DFT results

| compound | space group | case | method | remark | result |
|---|---|---|---|---|---|
| RuSi | Pm-3m | free-standing 1.09 nm thick (111) film, 13 atomic layers, both faces Si-terminated, 300 K, current along [10-1], by projection on atomic spheres | DFT (r2SCAN) | - | G_layer/G_total (ballistic, layer 7 from the top, Si) 3.3 % |
| cell of 16 MgO formula units in the NaCl structure with 4 Be substituting for Mg | - | single SQS, (111) film under +1% biaxial strain, space group P1 | HSE06 on r2SCAN+rVV10 geometries | not checked against measurements; for one orientation of the dopants | computed electronic band gap 6.36 eV |
| Si₃N₄(0001) (β phase, NH₂: 6.0 nm⁻², NH: 6.0 nm⁻²) | - | Si atom (in SiH2; bonded to 2 H, and to N of the surface) of the adsorbed product of the step N-SiH3* + H → N-SiH2* + H2 (earlier: SiH3(NiPr2) binds at N-H and loses NiPr2 as HNiPr2), at a coverage of 0.67/nm² | r2SCAN+rVV10 | the product may have lower forms | shortest Si–H bond length 1.49 Å; maximum Si–H bond length 1.50 Å; r(Si_ads–N_surf) 1.71 Å; perpendicular height above the outermost heavy atom of the adsorbate-free substrate 1.5 Å |
| bromellite (beryllium oxide) | - | point defect Pᵢ, at the energy minimum of the migration path | hybrid DFT (HSE06) | a rival form or path lies close; not checked against measurements | relaxation volume at charge -1, Fermi level at the top of the valence band 25.0 Å3; relaxation volume in charge state -1 with the Fermi level at the conduction band minimum 17.0 Å3 |
| reaction Mo(N(CH3)2)4(g) + 2 SiH3N(CH3)2(g) → MoSi2(s) + 6 CH3NCH2(g) + 6 H2(g) | - | - | ωB97M(2) with measured sublimation enthalpies and rev-vdW-DF2's formation energy of the solid | the same calculation in ωB97M-V missed its lab check | ΔrH(298 K) 3.37 eV |
| LaAlO₃ (amorphous) | - | reaction La-O + NH3 → La-NH2 + H-O of one molecule with one La-O bond, at one 2.59 Å bond picked as typical, with the attacked La bonded to 7 O, and the leaving O to 1 Al and 3 La at angles of 92°, 99° and 102° to the bond, with the molecule beside it, before it reacts | r2SCAN+rVV10 | a learned potential made the glass; other bonds change too | partial charge of the attacked lanthanum from Bader analysis 2.18 e; AIM charge on the departing oxygen atom -1.50 e; Bader charge q of the N from the incoming molecule -1.38 e; Bader effective charge of the H atom that undergoes transfer 0.40 e |
| mono-F-terminated Si(111), one F per top-layer Si | - | etch step (*Si)3Si• + SF4(g) → (*Si)3SiF + SF3(g) (the dangling bond taking F from SF4), A = 1.15 nm² per surface cell | r2SCAN+rVV10 | - | ZPE correction to Ea (from the adsorbed state) -0.03 eV; ZPE correction to the transition-state energy (vs. separated reactants) -0.02 eV; zero-point energy correction to the pre-reaction adsorption energy 0.01 eV; ZPE correction to the reaction energy (separated reactants → separated products) -0.04 eV |
| gaseous VOBr | - | name: bromooxovanadium | binary-encounter-Bethe (BEB) theory on Hartree-Fock orbitals with an ωB97M-V threshold | not checked against measurements; Hartree-Fock's electronic state may differ from DFT's | Maxwellian-averaged ionization rate coefficient at an electron temperature of 2 eV 2.7e-16 m³/s; Maxwellian-averaged ionization rate coefficient at an electron temperature of 3 eV 2.2e-15 m³/s; Maxwellian-averaged ionization rate coefficient at an electron temperature of 5 eV 1.4e-14 m³/s; Maxwellian-averaged ionization rate coefficient at an electron temperature of 10 eV 6.6e-14 m³/s |
| decomposition of adsorbed Ti(CH2)(CH3) to adsorbed Ti(CH3) and adsorbed CH2 on N/Ti-terminated TiN(100) | - | - | RPBE//rev-vdW-DF2 | this method puts whole depositions too far uphill | reaction energy for separately adsorbed reactants and products 2.07 eV |
| amorphous In-Ga-O with In:Ga = 1:1 | - | O atom (bonded to 2 In and 1 Ga; 2.94 Å from the defect) at interstitial H (charge -1; as H on metal; nearest metals Ga at 1.6 Å, Ga at 2.5 Å, Ga at 2.5 Å, In at 2.9 Å and Ga at 3.2 Å) | LAK on r2SCAN geometries | such values missed their lab check; a learned potential made the glass; usually not the lowest form at this charge | ¹⁷O NMR quadrupolar coupling parameter C_Q 4.67 MHz |
| TiO₂ (anatase, 8 f.u.) with Ti partially replaced by 1 La and 1 V | - | lowest-energy arrangement identified, zero stress, space group Cm (No. 8) | r2SCAN+rVV10 | not checked against measurements; functionals give different space groups | average Ti bond length 1.933 Å; shortest Ti bond length 1.749 Å; effective co-ordination number of titanium 5.6; maximum titanium offset with respect to its site in the ideal structure 0.50 Å; average La bond length 2.362 Å; shortest La bond length 2.296 Å |
| Zr on Se's site in free-standing monolayer 1T-ZrSe2 | - | - | hybrid DFT (HSE06) | depends on the cell's size; the carrier is lower when delocalised; the same atoms are lower as another defect; such values missed their lab check | (1-/0) charge transition level above the VBM 1.35 eV; (1-/0) charge transition level below the CBM -0.14 eV; ε(0/-1) − E_vac -4.83 eV |